DFT results

With r2SCAN with spin–orbit coupling, we obtain for free holes in Sr₄AsNTe (space group No. 63) (remark: The undoped crystal's own electrons and holes change the coefficient by 10 μV/K or more up to 10¹⁸ per cm³ at 600 K and up to 10¹⁹ at 900 K, and the second set's often at heavier doping and lower temperature too. Those values hang on the gap, and on giving electrons and holes the same relaxation time. r2SCAN usually makes a gap too narrow. HSE06 gives these bands a gap of 1.13 eV) a Seebeck coefficient at 300 K (doping 1e+18 per cm³) of 498 μV/K, a Seebeck coefficient at 300 K (doping 1e+19 per cm³) of 305 μV/K, a Seebeck coefficient at 300 K (doping 1e+20 per cm³) of 140 μV/K and a Seebeck coefficient at 300 K (doping 1e+21 per cm³) of 39 μV/K. With HSE06 with spin–orbit coupling, we obtain for conduction electrons in CaHfGeO₅ (space group No. 15) a Seebeck coefficient at 300 K (doping 1e+18 per cm³) of -387 μV/K, a Seebeck coefficient at 300 K (doping 1e+19 per cm³) of -198 μV/K and a Seebeck coefficient at 300 K (doping 1e+20 per cm³) of -61 μV/K. Calculations on electrons in BaAlF5 (space group P212121) with HSE06 with spin–orbit coupling yield a Seebeck coefficient at 300 K (doping 1e+18 per cm³) of -401 μV/K, a Seebeck coefficient at 300 K (doping 1e+19 per cm³) of -211 μV/K and a Seebeck coefficient at 300 K (doping 1e+20 per cm³) of -68 μV/K. With HSE06 with spin–orbit coupling, we obtain for conduction electrons in Aurivillius-phase BaBi₂Ta₂O₉ (space group No. 139) a Seebeck coefficient at 300 K (doping 1e+18 per cm³) of -534 μV/K, a Seebeck coefficient at 300 K (doping 1e+19 per cm³) of -338 μV/K, a Seebeck coefficient at 300 K (doping 1e+20 per cm³) of -162 μV/K and a Seebeck coefficient at 300 K (doping 1e+21 per cm³) of -28 μV/K. Calculations on free holes in AgInO(SeO₄) (space group No. 15) with r2SCAN with spin–orbit coupling (remark: The undoped crystal's own electrons and holes change the coefficient by 10 μV/K or more up to 10¹⁹ per cm³ at 900 K, and the second set's often at heavier doping and lower temperature too. Those values, of which some even have their sign reversed, hang on the gap, and on giving electrons and holes the same relaxation time. r2SCAN usually makes a gap too narrow. HSE06 gives these bands a gap of 2.26 eV) yield a Seebeck coefficient at 300 K (doping 1e+18 per cm³) of 658 μV/K, a Seebeck coefficient at 300 K (doping 1e+19 per cm³) of 460 μV/K, a Seebeck coefficient at 300 K (doping 1e+20 per cm³) of 265 μV/K and a Seebeck coefficient at 300 K (doping 1e+21 per cm³) of 94 μV/K. Calculations on conduction electrons in InSe₂ (space group No. 12) with HSE06 with spin–orbit coupling yield a Seebeck coefficient at 300 K (doping 1e+18 per cm³) of -292 μV/K, a Seebeck coefficient at 300 K (doping 1e+19 per cm³) of -120 μV/K, a Seebeck coefficient at 300 K (doping 1e+20 per cm³) of -55 μV/K and a Seebeck coefficient at 300 K (doping 1e+21 per cm³) of -40 μV/K. Calculations on conduction electrons in Mg₄Te₃Se (space group No. 115) with r2SCAN with spin–orbit coupling yield a Seebeck coefficient at 300 K (doping 1e+18 per cm³) of -317 μV/K, a Seebeck coefficient at 300 K (doping 1e+19 per cm³) of -139 μV/K and a Seebeck coefficient at 300 K (doping 1e+20 per cm³) of -41 μV/K. Calculations on conduction electrons in SrGa₂B₂O₇ (space group No. 63) with r2SCAN with spin–orbit coupling yield a Seebeck coefficient at 300 K (doping 1e+18 per cm³) of -386 μV/K, a Seebeck coefficient at 300 K (doping 1e+19 per cm³) of -196 μV/K and a Seebeck coefficient at 300 K (doping 1e+20 per cm³) of -60 μV/K. Calculations on holes in Y2SiO4(CO3) (space group P-1) with HSE06 with spin–orbit coupling (remark: The holes are so heavy that they may hop rather than move in bands, which the calculation assumes) yield a Seebeck coefficient at 300 K (doping 1e+18 per cm³) of 740 μV/K, a Seebeck coefficient at 300 K (doping 1e+19 per cm³) of 542 μV/K, a Seebeck coefficient at 300 K (doping 1e+20 per cm³) of 345 μV/K and a Seebeck coefficient at 300 K (doping 1e+21 per cm³) of 152 μV/K. With HSE06 with spin–orbit coupling, we obtain for conduction electrons in ZnAlON (space group No. 26) a Seebeck coefficient at 300 K (doping 1e+18 per cm³) of -334 μV/K, a Seebeck coefficient at 300 K (doping 1e+19 per cm³) of -152 μV/K and a Seebeck coefficient at 300 K (doping 1e+20 per cm³) of -41 μV/K. With HSE06 with spin–orbit coupling, we obtain for holes in SnWO4 (space group P21/c) a Seebeck coefficient at 300 K (doping 1e+18 per cm³) of 662 μV/K, a Seebeck coefficient at 300 K (doping 1e+19 per cm³) of 464 μV/K, a Seebeck coefficient at 300 K (doping 1e+20 per cm³) of 267 μV/K and a Seebeck coefficient at 300 K (doping 1e+21 per cm³) of 82 μV/K. With r2SCAN with spin–orbit coupling, we obtain for electrons in Li2C6H4O8S2·2H2O (space group P-1) (remark: The electrons are so heavy that they may hop rather than move in bands, which the calculation assumes) a Seebeck coefficient at 300 K (doping 1e+18 per cm³) of -700 μV/K, a Seebeck coefficient at 300 K (doping 1e+19 per cm³) of -502 μV/K, a Seebeck coefficient at 300 K (doping 1e+20 per cm³) of -304 μV/K and a Seebeck coefficient at 300 K (doping 1e+21 per cm³) of -108 μV/K. With r2SCAN with spin–orbit coupling, we obtain for conduction electrons in scheelite-type CaMoO₄ (space group No. 88) a Seebeck coefficient at 300 K (doping 1e+18 per cm³) of -632 μV/K, a Seebeck coefficient at 300 K (doping 1e+19 per cm³) of -435 μV/K, a Seebeck coefficient at 300 K (doping 1e+20 per cm³) of -242 μV/K and a Seebeck coefficient at 300 K (doping 1e+21 per cm³) of -84 μV/K. Calculations on free holes in Zn₂Sn₃O₈ (space group No. 12) with r2SCAN with spin–orbit coupling yield a Seebeck coefficient at 300 K (doping 1e+18 per cm³) of 725 μV/K, a Seebeck coefficient at 300 K (doping 1e+19 per cm³) of 526 μV/K, a Seebeck coefficient at 300 K (doping 1e+20 per cm³) of 330 μV/K and a Seebeck coefficient at 300 K (doping 1e+21 per cm³) of 145 μV/K. With HSE06 with spin–orbit coupling, we obtain for conduction electrons in RbSbS₂ (space group No. 2) a Seebeck coefficient at 300 K (doping 1e+18 per cm³) of -635 μV/K, a Seebeck coefficient at 300 K (doping 1e+19 per cm³) of -437 μV/K, a Seebeck coefficient at 300 K (doping 1e+20 per cm³) of -243 μV/K and a Seebeck coefficient at 300 K (doping 1e+21 per cm³) of -73 μV/K. With HSE06 with spin–orbit coupling, we obtain for conduction electrons in Mg₂TiGeN₄ (space group No. 31) a Seebeck coefficient at 300 K (doping 1e+18 per cm³) of -545 μV/K, a Seebeck coefficient at 300 K (doping 1e+19 per cm³) of -348 μV/K, a Seebeck coefficient at 300 K (doping 1e+20 per cm³) of -160 μV/K and a Seebeck coefficient at 300 K (doping 1e+21 per cm³) of -44 μV/K. Calculations on conduction electrons in Sr₂Sc₂O₅ (space group No. 123) with r2SCAN with spin–orbit coupling yield a Seebeck coefficient at 300 K (doping 1e+18 per cm³) of -461 μV/K, a Seebeck coefficient at 300 K (doping 1e+19 per cm³) of -267 μV/K, a Seebeck coefficient at 300 K (doping 1e+20 per cm³) of -101 μV/K and a Seebeck coefficient at 300 K (doping 1e+21 per cm³) of -24 μV/K. Calculations on conduction electrons in Ba₃Si₆O₁₂N₂ (space group No. 147) with r2SCAN with spin–orbit coupling yield a Seebeck coefficient at 300 K (doping 1e+18 per cm³) of -408 μV/K, a Seebeck coefficient at 300 K (doping 1e+19 per cm³) of -217 μV/K and a Seebeck coefficient at 300 K (doping 1e+20 per cm³) of -71 μV/K. With r2SCAN with spin–orbit coupling, we obtain for conduction electrons in TlGaSe₂ (space group No. 140) (remark: The undoped crystal's own electrons and holes change the coefficient by 10 μV/K or more up to 10¹⁸ per cm³ at 600 K and up to 10¹⁹ at 900 K, and the second set's often at heavier doping and lower temperature too. Those values hang on the gap, and on giving electrons and holes the same relaxation time. r2SCAN usually makes a gap too narrow. HSE06 gives these bands a gap of 0.73 eV) a Seebeck coefficient at 300 K (doping 1e+18 per cm³) of -379 μV/K, a Seebeck coefficient at 300 K (doping 1e+19 per cm³) of -192 μV/K and a Seebeck coefficient at 300 K (doping 1e+20 per cm³) of -65 μV/K. Calculations on holes in BaMg(SeO4)2 (space group R-3) with HSE06 with spin–orbit coupling (remark: The holes are so heavy that they may hop rather than move in bands, which the calculation assumes) yield a Seebeck coefficient at 300 K (doping 1e+18 per cm³) of 740 μV/K, a Seebeck coefficient at 300 K (doping 1e+19 per cm³) of 542 μV/K, a Seebeck coefficient at 300 K (doping 1e+20 per cm³) of 347 μV/K and a Seebeck coefficient at 300 K (doping 1e+21 per cm³) of 169 μV/K. With HSE06 with spin–orbit coupling, we obtain for conduction electrons in Sc₂TiO₅ (space group No. 36) a Seebeck coefficient at 300 K (doping 1e+18 per cm³) of -712 μV/K, a Seebeck coefficient at 300 K (doping 1e+19 per cm³) of -514 μV/K, a Seebeck coefficient at 300 K (doping 1e+20 per cm³) of -317 μV/K and a Seebeck coefficient at 300 K (doping 1e+21 per cm³) of -134 μV/K. With r2SCAN with spin–orbit coupling, we obtain for conduction electrons in BaGeB₂S₆ (space group No. 1) a Seebeck coefficient at 300 K (doping 1e+18 per cm³) of -626 μV/K, a Seebeck coefficient at 300 K (doping 1e+19 per cm³) of -428 μV/K, a Seebeck coefficient at 300 K (doping 1e+20 per cm³) of -235 μV/K and a Seebeck coefficient at 300 K (doping 1e+21 per cm³) of -79 μV/K. Calculations on holes in SrNb2V2O11 (space group Cm) with r2SCAN with spin–orbit coupling yield a Seebeck coefficient at 300 K (doping 1e+18 per cm³) of 659 μV/K, a Seebeck coefficient at 300 K (doping 1e+19 per cm³) of 461 μV/K, a Seebeck coefficient at 300 K (doping 1e+20 per cm³) of 266 μV/K and a Seebeck coefficient at 300 K (doping 1e+21 per cm³) of 114 μV/K. With HSE06 with spin–orbit coupling, we obtain for conduction electrons in ZnZrNb₂O₈ (space group No. 3) a Seebeck coefficient at 300 K (doping 1e+18 per cm³) of -676 μV/K, a Seebeck coefficient at 300 K (doping 1e+19 per cm³) of -478 μV/K, a Seebeck coefficient at 300 K (doping 1e+20 per cm³) of -284 μV/K and a Seebeck coefficient at 300 K (doping 1e+21 per cm³) of -119 μV/K.